Calculated properties

r²SCAN+rVV10 gives the band of the bend of OH bonded to Si (mixed with the Si-O stretch of OH bonded to Si; the lower in wavenumber of 2 such; one mode per cell) at the reacting site before the step O-H* + O-Hf(C5H5)(NMe2)2* → (O)2Hf(C5H5)(NMe2)* + HNMe2 (earlier: HfCp(NMe2)3 binds at O-H and loses NMe2 as HNMe2) on amorphous SiO2 with 4.1 OH per nm² (1.5 nm² cell) (remark: not checked against measurements; one small patch, and a learned potential made the glass) an IR intensity per cell from the dynamic dipole normal to the surface of 3.6 km/mol.
r²SCAN+rVV10 gives the band of the rock of BH3 bonded to Si (2 modes per cell) at the reacting site after the step B2H6(g) → BH3* + BH3(g) (at an adatom and the nearest rest atom (bare Si and bare Si)) on bare Si(111)-2×2 with adatoms (A_cell = 1.5 nm²) (remark: not checked against measurements; the product may have lower forms) an IR intensity per cell from the dynamic dipole normal to the surface of 0.0 km/mol.